## interstitial H near the interface of SiO2 on Si0.5Ge0.5(001) strained to Si, 1.1 Å into the amorphous SiO2 from interface 2, bonded to 2 Si at charge +1, bonded to 1 Si at charge -1, Fermi level at the VBM of Si0.5Ge0.5, against H2 molecules
hybrid DFT (HSE06) results
remark: one site in one model; its rebonding leaves an atom further out short of a bond; its depth differs with its charge; not checked against measurements
formation energy, charge state -1: 1.44 eV

## TiSi₂ (Cmcm), V_Si–He complex, energetically preferred site on the silicon sublattice, helium adjacent to 6 Ti and 6 Si
DFT (r2SCAN) results
He vibrational energy ħω (lowest of three modes, frozen host lattice): 38 meV
ħω_2 of He in the frozen host (ω_1 ≤ ω_2 ≤ ω_3): 57 meV
highest vibrational mode energy ħω of He (host atoms fixed): 64 meV

## monolayer MoS2, after replacing 1.4 S per nm² by F, 1.40 nm² cell
rev-vdW-DF2//r2SCAN+rVV10 results
change in vacuum level on surface modification, aligned to the potential in the slab interior: 0.04 eV

## SiGe (F-43m) with V replacing 1.56% of the Si atoms (3.7×10²⁰ cm⁻³), ordered alloy, neutral dopants in a periodic supercell, undoped r2SCAN lattice parameters, without SOC
TASK on r2SCAN geometries results
remark: the same calculation in HSE06 missed its lab check
theoretical carrier-induced bandgap shift at matched hole density (undoped host, uniform neutralising background): 0.009 eV
m*_h,opt of the undoped host at matched carrier density with jellium compensation: 0.273 m0
unscreened plasma energy of the undoped host at the same hole concentration with a jellium background: 1.36 eV

## reaction Al(iPr-amd)(C2H5)* → Al(iPr-amd)* + C2H5* on Al/Cu-terminated θ-CuAl2(101), iPr-amd: N,N'-diisopropylacetamidinate
optB88-vdW//rev-vdW-DF2 results
remark: the same calculation in rev-vdW-DF2 missed its lab check
reaction barrier measured from the adsorbed reactant: 0.86 eV

## 2-atom Au cluster on the bare RuO₂(110) surface, most stable structure located, not reacted with the substrate
r2SCAN+rVV10 results
remark: this method missed its lab check; the slab's magnetism may be an artefact
energy gain per atom on clustering of isolated adatoms (positive if clustering is favourable): 0.86 eV
reaction energy for cluster(N) → cluster(N−1) + isolated adatom, all adsorbed: 1.72 eV
ΔE per atom relative to bulk metal: 1.08 eV
average binding energy per atom of the supported cluster, free-atom reference (positive = bound): 2.74 eV

## the reaction Sc(cyclo[CCHCHCHCH])* → Sc* + cyclo[CCHCHCHCH]* on Sc/Si-terminated ScSi(010) (axes c < a < b)
r2SCAN+rVV10//rev-vdW-DF2 results
remark: the same calculation in rev-vdW-DF2 missed its lab check; the saddle has no imaginary mode on a rigid slab; DFT didn't follow the whole path
reaction barrier measured from the adsorbed reactant: 2.02 eV

## gas-phase ligand exchange Cu(acac)2 + Si2H6 → CuH(acac) + CH3C(O)CHC(CH3)OSiH2SiH3, acac: acetylacetonate
PBE0-D3(BJ)//ωB97X-D3(BJ) results
remark: not checked against measurements; the saddle lies below the separated products; a lower saddle may exist
Δ‡H at 298 K (doublet PES, referenced to separated reactants): 76.4 kJ mol⁻¹

## V_Si with 2 H atoms added, near the interface of HfSiO₄ on Si(001), 3.1 Å deep in Si, interface 1, top HfSiO₄/Si(001) interface
HISS results
remark: one site in one model; shallow levels aren't counted; includes a wider rearrangement of the stack
charge state stable for all Fermi levels in the Si band gap: 0.00 e

## elementary step CH₃OH* → CH₂OH* + H* on EtCp-covered Mo(110) (2.3 EtCp nm⁻²), slab cell with a surface area of 1.75 nm²
rev-vdW-DF2 results
remark: this method missed its lab check on clean surfaces' barriers
reaction barrier measured from the adsorbed reactant: 0.75 eV
E_a,rev (from separately adsorbed products): 1.35 eV

## the reaction Ru(acac)2(CO)2* → Ru(acac)(CO)2* + acac* on Ru(0001) precovered with 12.6 Si per nm², 1.59 nm² cell, acac: acetylacetonate
r2SCAN+rVV10//rev-vdW-DF2 results
remark: the same calculation in rev-vdW-DF2 missed its lab check on clean surfaces' barriers; the layer has a lower arrangement that the search missed; the search may have missed a lower arrangement of the layer; the path may rise further; only an estimate, as no saddle converged
energy of the activated complex relative to the reactant in the gas phase: -0.57 eV

## amorphous In-Ga oxide (In:Ga = 2:1), H on metal at an O vacancy holding one H (charge +1)
HSE06 on r2SCAN geometries results
remark: such values missed their lab check, which had only other elements; a learned potential made the glass; some sites aren't minima in HSE06; some sites include a lasting rearrangement of the glass
²H NQCC magnitude abs(C_Q), averaged over the 5 sites where it is bonded to 3 In: 0.037 MHz
⟨abs(C_Q)⟩ of ²H over 8 sites bonded to 1 In and 1 Ga: 0.063 MHz

## AlEt3 adsorbed on bare monoclinic HfO2(001), molecularly adsorbed at 0.95 per nm²
ωB97M-V//r2SCAN+rVV10 results
remark: not checked against measurements; counts from the monomer, though the vapour can be largely dimers; the surface is metastable, as it has a lower form; at best metastable, as a reacted form is lower in r2SCAN+rVV10
electronic adsorption energy ΔE_ads, exothermic negative: -2.74 eV

## a-InGaZnO₄ (cooling rate 3 K/ps), nearest metal to an H on metal at an O vacancy holding one H (charge -1; with two electrons trapped on metals)
r2SCAN ΔSCF results
remark: not checked against measurements; a learned potential made the glass; some sites may ionize in a larger cell; most sites are probably less stable than at charge +1
1-sigma scatter of the In 3d core-electron binding energy shift (ΔCEBE) across 6 sites where the atom concerned is indium: 0.32 eV

## adsorbate-free GaP(110), etch step *PH2 + *PH → *P + PH3(g) (PH3 forming from PH2 and a neighbouring PH; once the site has reacted with 3 HCl), A_cell = 1.25 nm²
r2SCAN+rVV10 results
remark: the product's form varies between like surfaces
change in outward dipole moment per cell after the reaction step and removal of any gaseous product, relative to the surface before the step: -0.27 e Å

## amorphous indium zinc oxide with an atomic In:Zn ratio of 5:1, O atom (bonded to 4 In; 3.95 Å from the defect) at an O vacancy holding one H (charge +1; as H on metal; the missing O was bonded to 3 In; nearest metals In at 1.9 Å, In at 2.0 Å, In at 2.1 Å, In at 3.6 Å and In at 3.7 Å)
DFT (r2SCAN) results
remark: such values missed their lab check; a learned potential made the glass; the sign means little, as η is near 1
¹⁷O quadrupolar coupling constant C_Q: -2.02 MHz
EFG asymmetry parameter η: 0.95

## one F atom on free-standing graphene with a trivacancy
rev-vdW-DF2 on r2SCAN+rVV10 geometries results
remark: r2SCAN+rVV10 missed the one such barrier measured; partly strain, at r2SCAN+rVV10's lattice constant
ΔE from the free atom to the saddle point for through-sheet diffusion: -5.11 eV
relative energy at the transition state for passing through the sheet (reference ½ F₂): -3.93 eV
energy relative to an adatom on the pristine sheet, at the transition state for passing through: -3.22 eV

## O vacancy near the interface of ZrO₂/SiO₂ on Si(001), 4.7 Å into the amorphous ZrO₂ from interface 3, the second SiO₂/ZrO₂ interface, bonded to 3 zirconium atoms
hybrid DFT (HSE06) results
remark: one site in one model
total spin magnetization in charge state -1: 1 μ_B
shortest Zr-Zr distance across the vacancy in charge state -1: 3.34 Å
maximum Hirshfeld spin moment on a single atom (Zr), charge state -1: 0.41 μ_B

## cleavage of Al(CH₃)₂ClI* into Al(CH₃)₂Cl* + I* on a D0₂₃ ZrAl₃(110) slab terminated by Al
RPBE//rev-vdW-DF2 results
remark: this method puts whole depositions too far uphill
reaction energy at infinite separation of the adsorbed species: -0.35 eV

## amorphous phase of In-Ga-Zn-O with 2:3:1 cation stoichiometry, Zn atom (bonded to 4 O; 3.79 Å from the defect) at an O vacancy holding two H (charge +2; as one H on metal and a hydroxyl; the missing O was bonded to 1 In and 2 Ga; nearest metals Ga at 1.9 Å, In at 2.1 Å, Ga at 2.5 Å, In at 3.1 Å and Ga at 3.5 Å)
DFT (r2SCAN) results
remark: such values missed their lab check; a learned potential made the glass
C_Q (e²qQ/h) of ⁶⁷Zn: 26.3 MHz
EFG asymmetry parameter η: 0.38

## V₂N (P3̄1m), Ga at an interstitial site
PBEsol on r2SCAN geometries results
remark: not checked against measurements
dissolution energy of Ga, referenced to bulk Ga: 5.04 eV

## oxidation of the Ga–P bond in the GaP cluster model Ga(OH)₂(H₂O)-PH₂ by HO₂⁻ in water, 3 additional explicit water molecules, 1 M etchant, stepwise oxidation
ωB97M-V/SMD//B3LYP-D4 results
remark: this method missed its lab check; includes the metal's uptake of water; the metal may hold too few waters
electronic energy of the intermediate relative to the separated reactants (with the bond whole and no new group other than water on the metal after the oxidant has split): -452.4 kJ/mol
E_elec of transition state TS2 (Ga–P cleavage with 2-fold H transfer) relative to the sum of the isolated reactant energies: -375.0 kJ mol⁻¹

## wurtzite GaN with Sr on 25% of the cation sites and Si on 25% of the cation sites, stress-free, one quasi-random Ga24Sr12Si12N48 cell
DFT (r2SCAN) results
remark: not checked against measurements
unit-cell parameter a: 3.351 Å
lattice parameter c: 5.278 Å

## amorphous indium gallium oxide with an atomic In:Ga ratio of 1:2, Ga atom (with a share of the trapped electrons; neighbours O at 1.90, 1.91 and 1.92 Å; nearest metal In at 2.68 Å; 2.62 Å from the defect) at an O vacancy holding one H (charge -1; as H on metal; the missing O was bonded to 3 Ga; nearest metals Ga at 2.0 Å, Ga at 2.0 Å, Ga at 2.6 Å, In at 3.2 Å and Ga at 3.3 Å)
DFT (r2SCAN) results
remark: not checked against measurements; a learned potential made the glass; metals trap two of the electrons, and in HSE06 such forms are almost never as stable as charge +1; without the cell's charged background, about 0.2 eV higher per unit of positive charge; with the core hole its sign may differ
Ga 1s binding energy shift in the initial-state approximation, relative to the Ga mean in the pristine film: -0.30 eV
Ga 1s binding energy shift in the initial-state approximation, relative to the same atom without the defect: -0.49 eV

## monoclinic ZrO₂, C at an interstitial site, total magnetization (μB): 1 for q = -3, 0 for q = -4, metastable minimum for q = -3
DFT (r2SCAN) results
remark: one charge is never the lowest (negative U); the same atoms are lower as another defect; such values missed their lab check
structural relaxation energy of the q = -3 state from the atomic positions of the q = -4 state: 1.15 eV
Huang-Rhys parameter for charge state -3, from the relaxed geometry of charge state -4: 48
effective phonon energy ħΩ in charge state -3, along the -3/-4 configuration coordinate: 20 meV
structural relaxation energy of the q = -4 state from the atomic positions of the q = -3 state: 1.25 eV
Huang-Rhys parameter for charge state -4, from the relaxed geometry of charge state -3: 46
effective phonon energy ħΩ in charge state -4, along the -3/-4 configuration coordinate: 23 meV

## corundum (Al₂O₃), C atom occupying an Al lattice site paired with a Mg atom occupying an Al lattice site, lowest formation energy configuration for each q
DD-r2SCAN results
remark: not checked against measurements
(0/−) charge transition level above the VBM: 6.07 eV
pressure coefficient of the energy separation from the VBM up to the (0/-1) level: -9 meV/GPa
shift per unit pressure of the (0/-1) trap depth measured from the conduction band edge, E_C − E_T: 59 meV/GPa

## wurtzite GaN (P63mc), Al on Ga's site next to a vacancy of Ga, charge -1, C1 symmetry
HSE06 at r2SCAN's lattice results
minimum Al-N bond distance at the defect site: 1.808 Å

## amorphous gallium zinc oxide with an atomic Ga:Zn ratio of 1:5, Zn atom (bonded to 3 O; to 4 O without the defect; 2.68 Å from the defect) at an O vacancy holding two H (charge +2; as one H on metal and a hydroxyl; the missing O was bonded to 4 Zn; nearest metals Zn at 1.9 Å, Zn at 2.0 Å, Zn at 2.4 Å, Zn at 2.7 Å and Zn at 3.5 Å)
DFT (r2SCAN) results
remark: not checked against measurements; a learned potential made the glass; without the cell's charged background, about 0.2 eV higher per unit of positive charge; with the core hole its sign may differ
Zn 1s binding energy shift in the initial-state approximation, relative to the Zn mean in the pristine film: 0.78 eV
Zn 1s binding energy shift in the initial-state approximation, relative to the same atom without the defect: 0.85 eV

## reaction EtCpH* → (EtCp)* + H* on Si-terminated NiSi2(111) precovered with 13.0 Si per nm², 1.15 nm² cell, EtCpH: 1-ethylcyclopentadiene
r2SCAN+rVV10//rev-vdW-DF2 results
remark: the same calculation in rev-vdW-DF2 missed its lab check on clean surfaces' barriers; the barrier may be too high, as the path starts above the reactants' lowest state; the surface itself rearranges
energy of the activated complex relative to the reactant in the gas phase: -0.18 eV
difference in gas-referenced transition-state energy between the covered and clean surfaces (covered − clean): 0.34 eV

## Cr at the Ir/TiN coincidence phase boundary with (111) planes facing each other and Ti-terminated TiN, one solute per 1.02 nm² of interface, lattice-matched at 16:13 surface cells with a 13.9° twist, mismatch strain of 0.8% and 0.8% taken up by TiN
RPBE results
remark: the same calculation in r2SCAN missed its lab check; an idealized interface, with no sites tried inside the TiN; the conductor would break within itself first
ΔW_sep per solute atom (Rice-Wang), solute on the TiN fracture surface, negative for embrittlement: 1.57 eV

## F-covered AlN(0001) (3 F per 4 topmost Al), Si atom (in ClH2Si; bonded to 2 H and Cl, and to F of the surface) of reacted SiH2Cl2 (split into ClH2Si (on Al and F) and Cl (on Al)), adsorbate coverage of 1.00 per nm²
r2SCAN ΔSCF on r2SCAN+rVV10 geometries results
remark: its lab check passed, but had no case like this; the slab has an unscreened polarization field; the slab's own field lowers the top's lines by roughly 0.55 eV against the substrate's; other products may be lower
Si 2p3/2 core ionization energy (relative to the vacuum level of the surface with no adsorbate, calibrated using one experimental peak): 109.82 eV

## α-In₂Se₃-type monolayer of AlInTe₃ (Te-Al-Te-In-Te from the bottom), relative to the polar form with its fourfold metal at the bottom, AbCaB form (both metals sixfold, middle anion centred), on the polar lattice
DFT (r2SCAN) results
remark: not checked against measurements
E − E_polar: 397.59 meV per 5-atom cell